We ran HSE06 (partly with r²SCAN force constants) + T-matrix and Boltzmann transport on Pb on Zn's site in wurtzite ZnO in P63mc (neutral, 1e20 defects/cm³) (remark: the same calculation in r2SCAN missed its lab check; the longest shear waves are probably too slow) and found that its avg. phonon-defect scattering rate (ΔM only, f = 0.5 THz) is 0.055 ns⁻¹ and its avg. phonon-defect scattering rate (ΔM only, f = 1 THz) is 1.1 ns⁻¹.

We ran r²SCAN+rVV10 on r²SCAN geometries on the recoil ejection of HfF5 from the surface of rearranged form of amorphous HfO2 with F, then modified (O replaced by 2 F: 3.3 per nm²) (outward-normal kick to the whole HfF$_5$ group incl. shared ligands, 1 Hf-O, 1 Hf-F and 4 F-Hf bonds to the surface, Hf 2.21 Å below the highest atom, 1.19 nm² cell, 0 K) (remark: not checked against measurements; a learned potential made the glass) and found that its neutral HfF$_5$ removal energy at frozen geometry is 15.12 eV.

When an antipolar o-Hf$_{0.5}$Zr$_{0.5}$O$_2$ (011) film (Pbca, freestanding, 3 cation layers thick) (10.0 x 5.2 x 5.1 Å reference cell for hkl, interleaved Hf and Zr planes, uncovered surfaces) is calculated with one-shot HSE06 on r²SCAN+rVV10 orbitals and geometries (remark: not checked against measurements; the film left that phase as it relaxed, and what it became depends on the search), the slab energy in excess of the bulk crystal divided by the total area of both surfaces is 1.208 J/m².

When C-doped GaP (F-43m, 6.25% of P sites substituted, 1.5×10²¹ cm⁻³) (periodic dopants in charge state q = 0, undoped lattice parameters from r2SCAN, w/o SOC) is calculated with LAK on r²SCAN geometries (remark: not checked against measurements), the number of mobile holes per impurity atom is 1.

When interstitial H near the interface of Si$_3$N$_4$ on the polar faces of Al$_{0.25}$Ga$_{0.75}$N (5.7 Å deep in a-Si$_3$N$_4$ from interface 2 with the (000$\bar{1}$) N face of Al$_{0.25}$Ga$_{0.75}$N, coordination 1 N (q = +1), 1 Si (q = -1)) is calculated with r2SCAN (remark: one site in one model; shallow levels aren't counted; the defect moves or rebonds away from this site; its depth differs with its charge), the equilibrium charge state with E$_F$ = E$_{VBM}$ of Al$_{0.25}$Ga$_{0.75}$N is 1 e and the q(E$_F$ = E$_{CBM}$), Al$_{0.25}$Ga$_{0.75}$N is -1 e.

When Al(CH3CH(CH2)CH3)3 adsorbed on Al-terminated θ-CuAl2(001) precovered with 1.1 iPr-amd per nm² (1.83 nm² cell, iPr-amd: N,N'-diisopropylacetamidinate) is calculated with optB88-vdW//rev-vdW-DF2 (remark: the same calculation in rev-vdW-DF2 missed its lab check on clean surfaces; an adsorbed state may be short-lived; it binds differently on the clean surface), the shift in adsorption energy vs. the clean surface (positive if weaker) is 0.25 eV.

When an O atom (bonded to 1 In, 2 Ga and 1 Zn; to 1 In and 2 Ga without the defect; 2.64 Å from the defect) at interstitial H (charge -1; as H on metal; nearest metals Ga at 1.7 Å, Zn at 1.7 Å, Ga at 2.5 Å, In at 3.5 Å and In at 3.6 Å) in amorphous In-Ga-Zn oxide (In:Ga:Zn = 2:3:1) is calculated with HSE06 on r²SCAN geometries (remark: such values missed their lab check; a learned potential made the glass; usually not the lowest form at this charge; includes a lasting rearrangement of the glass; the sign means little, as η is near 1), the C_Q (e²qQ/h) of ¹⁷O is -1.79 MHz.

When the reaction Mg-O + NH3 → Mg-NH2 + H-O of one molecule with one Mg-O bond in a-MgSiO$_3$ (for one 1.97 Å bond chosen for a low-energy transition state, attacked Mg bonded to 4 O, leaving O bonded to 1 Si and 2 Mg at 91° and 141° to that bond) is calculated with r²SCAN+rVV10 (remark: not checked against measurements; a learned potential made the glass; other bonds change too; the search is unsure in glasses with a metal), the energy of the pre-reaction complex relative to the gas-phase molecule and the bare glass is -0.98 eV.

We ran G0W0@ωB97X-D3(BJ)//ωB97X-D3(BJ) on gaseous Rh(hfac)(cod) (name: (1,5-cyclooctadiene)(hexafluoroacetylacetonato)rhodium) (remark: not checked against measurements) and found that its vertical ionization energy from occupied level 43 (counted from the HOMO, degenerate levels as one) is 25.3 eV, its vertical ionization energy from occupied level 44 (counted from the HOMO, degenerate levels as one) is 26.3 eV, its vertical ionization energy from occupied level 45 (counted from the HOMO, degenerate levels as one) is 32.4 eV, its vertical ionization energy from occupied level 46 (counted from the HOMO, degenerate levels as one) is 38.1 eV and its vertical ionization energy from occupied level 47 (counted from the HOMO, degenerate levels as one) is 40.8 eV.

We ran PBEsol on r²SCAN+rVV10 geometries on a wurtzite Al$_{0.67}$Sc$_{0.33}$N(0001) capacitor with short-circuited Mo(110) electrodes (8 cation planes thick, ordered alloy with zigzag chains of the rarer cation, bcc Mo strained to fit the film, abrupt single-domain model, with Sc in place of all the outermost cations at its top interface, at the bottom electrode) (remark: the same calculation in r2SCAN+rVV10 missed its lab check; carriers spilled into the film in r2SCAN+rVV10, so barriers and fields reflect a pinned band edge, not the interface; includes any change in the interface's bonding) and found that its ΔΦ$_B$ for electrons (P away from electrode − P toward electrode) is -0.57 eV.

We ran harmonic transition-state theory on rev-vdW-DF2 on the reaction SiH3Cl* → SiH3* + Cl* on Si-terminated NbSi2(10-12) precovered with 3.9 N(CH3)2 per nm² (1.53 nm² cell) (remark: this method missed its lab check on clean surfaces' barriers; an adsorbed state may be short-lived; the layer rearranges into a higher form than its reference, and a lower one may exist; only an estimate, as no saddle converged) and found that its lg(k$_{fwd}$/s⁻¹) at 200 °C is 9.5, its lg(k$_{fwd}$/s⁻¹) at 300 °C is 9.7 and its lg(k$_{fwd}$/s⁻¹) at 400 °C is 9.8.

When the NO(a) → N(a) + O(a) dissociation step on the Si/Ti-terminated Ti$_5$Si$_3$(0001) facet is calculated with harmonic transition-state theory on optB88-vdW//rev-vdW-DF2 (remark: the same calculation in rev-vdW-DF2 missed its lab check on barriers; the program warned about an electronic state), the lg(k$_{fwd}$/s⁻¹) at 200 °C is 11.8, the lg(k$_{fwd}$/s⁻¹) at 300 °C is 12.0 and the lg(k$_{fwd}$/s⁻¹) at 400 °C is 12.1.

We ran PBE0-D3(BJ)/SMD//B3LYP-D4 with 12 explicit outer waters on H⁺ release from [La(C$_6$H$_5$O$_2$)(H$_2$O)$_7$]²⁺ yielding [La(C$_6$H$_4$O$_2$)(H$_2$O)$_6$]⁺ + H$_2$O in water (ligand, in any protonation state: catecholate) (remark: the same calculation in ωB97M-V/SMD missed its lab check; the method's mean absolute error on like measurements is 2.2 log units) and found that its dissociation constant (pKa, 25 °C) is 2.3.

When Ni replacing Al in 2H-AlN (charge 0, spin 3/2, about C3v symmetry, nucleus: Ni with 4 N at 1.93 to 1.95 Å, part of the defect and with the most spin) is calculated with DD-PBE0 on HSE06 geometries, the local spin population from Voronoi analysis is 1.967 electrons.

We ran optB88-vdW//rev-vdW-DF2 on oxygen loss from adsorbed HCOOH (HCOOH* → CHOH* + O*) on the Ir(111) slab carrying 1.9 preadsorbed C5H4Me groups per nm² (in-plane cell area 1.61 nm²) (remark: the same calculation in rev-vdW-DF2 missed its lab check on clean surfaces' barriers; any barrier to entering the layer is left out) and found that its transition-state level on the energy profile, with the gas-phase reactant as zero is 0.06 eV.

When a complex of Se at a substitutional site and Ge at a substitutional site in Si-I (total magnetic moment 1 μB for q = +1 and 0 μB for q = 0) is calculated with DD-r²SCAN (remark: from an extrapolated curve; such barriers missed their lab check, and real ones can be far lower), the electron capture barrier E$_b$ (classical, CCD, initial charge state q = +1) is 1.34 eV.

When a Ga atom (bonded to 4 O; 2.76 Å from the defect) at interstitial H (charge -1; as H on metal; nearest metals Ga at 1.5 Å, Ga at 2.5 Å, Ga at 2.8 Å, Ga at 3.0 Å and Ga at 3.1 Å) in amorphous GaZnO_x (Ga/Zn = 2/1) is calculated with r2SCAN (remark: such values missed their lab check; a learned potential made the glass; usually not the lowest form at this charge), the ⁷¹Ga QCC (C_Q) is 17.5 MHz and the EFG tensor asymmetry is 0.37.

We ran PBE0-D3(BJ)//ωB97X-D3(BJ) on the homogeneous gas reaction NbF$_5$ + SiHCl → Nb(SiHClF)F$_4$ (bond insertion) (remark: the same calculation in ωB97M-V missed its lab check on transition metals' reaction enthalpies) and found that its ΔH of reaction at 298 K is -172.9 kJ/mol.

When the ligand transfer F* + SiCl2(CH3)2 → Cl* + SiFCl(CH3)2, which hands Cl to the added Ga atom (originally bonded to 6 F) on (01$\bar{1}$2) GaF$_3$ with one additional GaF$_3$ unit (surface area of 2.01 nm² per cell) is calculated with rev-vdW-DF2//r²SCAN+rVV10 (remark: not checked against measurements; includes a rearrangement after desorption; the product has a lower form), the reaction energy of the product desorption step is -0.27 eV.

We ran rev-vdW-DF2 on the reaction Al(C2H5)Cl* → Al(C2H5)* + Cl* on Al-terminated Ni2Al3(10-11) and found that its Al–Cl distance in the transition state, breaking bond is 2.77 angstrom, its abs(ν$_{imag}$) at the TS, rigid slab is 26 cm-1, its net atomic Bader charges summed over the adsorbate in the transition state is -0.45 e and its ZPE correction to the forward barrier is 0.00 eV.

We ran HSE06 on a substitutional H on an O site in amorphous indium hafnium oxide (In/Hf = 5/1) (averaged across sites) (remark: a learned potential made the glass; not checked against measurements) and found that its energy of reaction per H for incorporation of H from H$_2$ gas into the vacancy, q = 0 before and +1 after filling, E$_F$ at CBM (negative = exothermic) is -0.25 eV and its energy of reaction per H for incorporation of H from H$_2$ gas into the vacancy, q = +2 before and +1 after filling, E$_F$ at CBM (negative = exothermic) is -0.12 eV.

When an O atom (bonded to 1 In and 2 Ga at 1.85 to 2.07 Å) in amorphous In-Ga oxide (In:Ga = 1:5) (defect-free, quenched sample 7) is calculated with HSE06 on r²SCAN geometries (remark: such values missed their lab check; a learned potential made the glass), the C_Q (e²qQ/h) of ¹⁷O is 6.58 MHz.

We ran rev-vdW-DF2 on Al(C₂H₅)₃* + RuF₅* -> Al(C₂H₅)₃F* + RuF₄* on Al/Ru-terminated RuAl (110) (remark: this method missed its lab check; further bonds break past the saddle) and found that its reaction barrier referenced to the separately adsorbed reactants is 0.44 eV.

When the gas-phase protolysis ScH2Br + H2 → ScH3 + HBr is calculated with collision-limit rate theory on r²SCAN-D4//ωB97X-D3(BJ) (remark: the same calculation in ωB97M-V missed its lab check on rates; no saddle was found, and the real rate may be far lower), the log10 of the upper-bound bimolecular rate constant in cm³/(molecule·s) at 100 °C (high-pressure limit) is -41.1, the log10 of the upper-bound bimolecular rate constant in cm³/(molecule·s) at 200 °C (high-pressure limit) is -34.3, the log10 of the upper-bound bimolecular rate constant in cm³/(molecule·s) at 300 °C (high-pressure limit) is -29.8 and the log10 of the upper-bound bimolecular rate constant in cm³/(molecule·s) at 400 °C (high-pressure limit) is -26.7.